Simulation summary

SrCa2BiN (P4/mmm, #123), substitutional La impurity at the Ca site | r²SCAN+rVV10 with HSE06 band edges | charge-state transition level (+1/0) referenced to the VBM: 0.82 eV | charge-state transition level (+1/0) under the CBM: 0.01 eV
α-quartz GeO2 (P3121), N on O's site next to a vacancy of O | HSE06 (remark: N_O–v_O(+1) has rearranged away from the named sites) | E_bind (Fermi level in the middle of the gap, positive means attraction): 1.91 eV
CdZn2Te3 (Cc, #9), Cd vacancy, optimal growth conditions for forming the defect | r²SCAN+rVV10 with HSE06 band edges (remark: further charges may be stable) | ΔH_f (E_F = E_VBM + E_g/2): 0.61 eV
Rb2BiMoO4(PO4) (Ibca, #73), (101) slab, terminated by a half-occupied layer of O over O, a half-occupied layer of O and Rb, from the bulk band edges | HSE06 | electron affinity: 2.56 eV
Cu2Cd0.875Zn0.125GeS4 (Pmn2_1, #31), disordered solid solution | r²SCAN | mean separation between nearest-neighbor cadmium and sulfur atoms: 2.54 angstrom | mean separation between nearest-neighbor zinc and sulfur atoms: 2.38 angstrom
CaBi2O5 (Cmcm), (021) surface, ending in half a plane of O over Ca | r²SCAN | surface relaxation Δz of the outer O atoms (relative to the slab center, outward positive): -0.02 angstrom
RbUO3Cl (P2_1/m, #11), (100) slab, terminated by Rb over O | r²SCAN | surface relaxation Δz of the outer Rb atoms (relative to the slab center, outward positive): -0.38 angstrom
Cu2GaAlTe4 (I-4), Al vacancy, in the growth that favours it most | r²SCAN+rVV10 with HSE06 band edges | formation energy (charge 0, Fermi level at VBM): 2.10 eV | formation energy (charge -1, Fermi level at VBM): 2.16 eV | formation energy (charge -2, Fermi level at VBM): 2.55 eV | formation energy (charge -3, Fermi level at VBM): 3.28 eV